crystal  space group  case  lab value  functional  remark  energy of formation [eV per atom]
Sr4Mg2P3Cl3  C2/m, monoclinic  -  -  r²SCAN  doubtful: it includes the strain energy of another functional's geometry  -1.54
Ge2SnSiO8  Pmmm, orthorhombic  -  -  PBE  doubtful: it includes the strain energy of another functional's geometry  -1.75
In2Al2As3Sb  Pmm2, orthorhombic  -  -  PET-MAD-S 1.6 (machine-learned potential)  -  -0.40
CuH  P6_3mc, hexagonal  -  formation enthalpy = 5.1 kcal/mol (298 K)  PBEsol  -  0.08
HfSi  P6_3/mmc, hexagonal  -  HfSi (Pnma): formation enthalpy = -142 kJ/mol (298 K)  r²SCAN  doubtful: it includes the strain energy of another functional's geometry  -0.49
CoNi2Si6  I4/mmm, tetragonal  -  -  PBE  -  -0.42
Bi2Sb2SeTe5  P2/m  sheet, 1 layer  -  PBE+D3(BJ)  -  -0.12
NaLiB2O4  Pc, monoclinic  -  -  PBEsol  -  -2.34
skippenite (Bi2Se2Te)  R-3m, rhombohedral  -  formation enthalpy = -128 kJ/mol  LAK  doubtful: it includes the strain energy of another functional's geometry  -0.20
CSi5  C2/m, monoclinic  -  -  PET-OMat-S (machine-learned potential)  -  0.27
zinc blende Sn0.5Ge0.5  -  -  -  PBEsol  doubtful: it includes the strain energy of another functional's geometry  0.04
Ga5AlPN2As3  Pm, monoclinic  -  -  PBEsol  -  -0.20
TiWRu2  P4/mmm  -  -  LDA  doubtful: it includes the strain energy of another functional's geometry  -0.27
Fe2P-type Pd2Si  -  -  formation enthalpy = -240 kJ/mol (298 K)  PBE  doubtful: it includes the strain energy of another functional's geometry  -0.67
Ta3CN2  Ama2, orthorhombic  -  -  PBEsol  doubtful: it includes the strain energy of another functional's geometry  -1.17
In2Ga3AsN4  P1, triclinic  -  -  r²SCAN  -  -0.27
CsRbK2Nb4O12  I4/mmm, tetragonal  -  -  PBEsol  -  -2.51
Ca3ZnO4  P-43m  -  -  r²SCAN  -  -2.61
LaScYSbO6  R3, rhombohedral  -  -  LDA  doubtful: it includes the strain energy of another functional's geometry  -3.14
PdTa2S4Se2  Cm, monoclinic  -  -  PET-MAD-S 1.6 (machine-learned potential)  doubtful: it includes the strain energy of another functional's geometry  -0.92
Y4P2Se3  P-43m, cubic  -  -  PBE  -  -1.23
Pb3SSeTe  I4mm, tetragonal  -  -  PBEsol  -  -0.45
Cd3Hg3S3Te2Se  P31m, trigonal  -  -  LDA  doubtful: it includes the strain energy of another functional's geometry  -0.33
MoCrAl  I4mm  -  -  PBE  doubtful  -0.11